{"compound": "CaCu2In", "space_group": "Pmma, No. 51", "system": "neutral V(In) center, 32 atoms per supercell", "method": "HSE12s", "density of states within about 0.4 eV of the Fermi level [states/eV per atom]": 0.344}
{"compound": "Co2Ga2Sn", "space_group": "P-3m1, No. 164", "system": "Si(Ga) center, 25% Si-doped", "method": "WC", "density of states within about 0.4 eV of the Fermi level [states/eV per atom]": 0.607}
{"compound": "PtIn5", "space_group": "I4/mcm, No. 140", "method": "PBEsol", "density of states within about 0.4 eV of the Fermi level [states/eV per atom]": 0.288}
{"compound": "LaY14Zr", "space_group": "P4/mmm, No. 123", "method": "HSE03", "density of states within about 0.4 eV of the Fermi level [states/eV per atom]": 1.460}
{"compound": "In7N6As", "space_group": "P1, No. 1", "system": "neutral V(In) center (site 1 of 7), 28 atoms per supercell", "method": "LDA", "density of states within about 0.4 eV of the Fermi level [states/eV per atom]": 0.104}
{"compound": "BaAgAlGe2", "space_group": "I-4m2", "system": "neutral Ge-on-Al antisite, 25-atom cell", "method": "AM05", "density of states within about 0.4 eV of the Fermi level [states/eV per atom]": 0.380}
{"compound": "BaPd2PSb", "space_group": "Fmmm, No. 69", "method": "r2SCAN-L", "density of states within about 0.4 eV of the Fermi level [states/eV per atom]": 0.437}
{"compound": "BaTiPN", "space_group": "P4/nmm, No. 129", "method": "PBEsol", "density of states within about 0.4 eV of the Fermi level [states/eV per atom]": 0.189, "energy of mixing from BaTiN2 and BaTiP2 in the P4/nmm structure [meV/atom]": 119.9}
{"compound": "YPdZn4", "space_group": "F-43m, No. 216", "method": "HSE12s", "density of states within about 0.4 eV of the Fermi level [states/eV per atom]": 0.453}
{"compound": "Zr4GeSi", "space_group": "P4/mcc", "method": "r2SCAN+SOC", "density of states within about 0.4 eV of the Fermi level [states/eV per atom]": 0.499}
{"compound": "SrMgCu2Si2", "space_group": "P-3m1, No. 164", "system": "Ag(Mg) center, substitution level 1/4", "method": "HSE06", "density of states within about 0.4 eV of the Fermi level [states/eV per atom]": 0.342}
{"compound": "Y8Si3PTe4", "space_group": "R-3m", "method": "LDA", "density of states within about 0.4 eV of the Fermi level [states/eV per atom]": 0.237}
{"compound": "CoPd", "space_group": "P-6m2, No. 187", "system": "Ni(Pd) center (site 1 of 2), 25% Ni-doped", "method": "LDA", "density of states within about 0.4 eV of the Fermi level [states/eV per atom]": 1.151, "spin polarisation near the Fermi level [%]": -55.45, "net spin moment of the cell [μB]": 8.389, "largest spin moment on one atom [μB]": 1.808}
{"compound": "Fe2SSe", "space_group": "P4mm, No. 99", "system": "neutral V(Se) center, 32 atoms per supercell", "method": "rVV10", "remark": "doubtful", "density of states within about 0.4 eV of the Fermi level [states/eV per atom]": 0.807, "spin polarisation near the Fermi level [%]": -6.35, "net spin moment of the cell [μB]": 4.12, "largest spin moment on one atom [μB]": 1.925}
{"compound": "BaY3Ru", "space_group": "P6_3/mmc, No. 194", "method": "r2SCAN", "density of states within about 0.4 eV of the Fermi level [states/eV per atom]": 0.946}
{"compound": "Pt2Ge", "space_group": "P31m", "system": "Be substituting for Ge (site 1 of 2), 1 in 9", "method": "PBEsol", "density of states within about 0.4 eV of the Fermi level [states/eV per atom]": 0.340}
{"compound": "RuCu5", "space_group": "C2/m, No. 12", "system": "neutral V(Ru) center, 30 atoms per supercell", "method": "HSE06", "density of states within about 0.4 eV of the Fermi level [states/eV per atom]": 0.364}
{"compound": "NiAs-type SnCu", "system": "Mo(Sn) center, substitution level 1/16", "method": "PBEsol", "density of states within about 0.4 eV of the Fermi level [states/eV per atom]": 0.412, "spin polarisation near the Fermi level [%]": -0.30, "net spin moment of the cell [μB]": 1.576, "largest spin moment on one atom [μB]": 1.127}
{"compound": "TaNb2Ge6", "space_group": "C222, No. 21", "system": "Sn(Ta) center, substitution level 1/4", "method": "HSE06", "density of states within about 0.4 eV of the Fermi level [states/eV per atom]": 0.297}
{"compound": "Zr4N3", "space_group": "P-1, No. 2", "method": "r2SCAN+D3(BJ)-ATM", "density of states within about 0.4 eV of the Fermi level [states/eV per atom]": 0.364}
{"compound": "La3Ni7Cu2", "space_group": "C2/m, No. 12", "system": "Co(Ni) center (6-fold site), substitution level 1/21", "method": "r2SCAN+rVV10", "density of states within about 0.4 eV of the Fermi level [states/eV per atom]": 0.673}
{"compound": "RhCu7", "space_group": "Fm-3m, No. 225", "system": "neutral C(i) center, 32 atoms per supercell", "method": "SOGGA", "density of states within about 0.4 eV of the Fermi level [states/eV per atom]": 0.388}
{"compound": "Sc3Fe8Ga", "space_group": "R3m", "method": "PBEsol", "density of states within about 0.4 eV of the Fermi level [states/eV per atom]": 0.848, "spin polarisation near the Fermi level [%]": -4.73, "shear modulus (Hill average) [GPa]": 76.23, "Young's modulus (Hill average) [GPa]": 197.7, "elastic constant C11 [GPa]": 270.0, "elastic constant C12 [GPa]": 112.8}
{"compound": "ZrFe10Si2", "space_group": "C2/m", "method": "HSE06", "density of states within about 0.4 eV of the Fermi level [states/eV per atom]": 0.342, "spin polarisation near the Fermi level [%]": -23.75, "largest spin moment on one atom [μB]": 3.021}